roquesite (CuInS2), Pb_Cu, site fraction 1/8 / GGA-PBEsol / a 5.575 angstrom / cell length c 11.25 angstrom / average distance from the dopant site to its 4 nearest neighbors 2.777 angstrom / relative change in mean atomic volume 5.243 %
MoP (P63/mmc), (10-10) surface, 5.5 Å film / LDA / electronic DOS in a window of about ±0.2 eV centered on the Fermi energy 0.703 states/eV per atom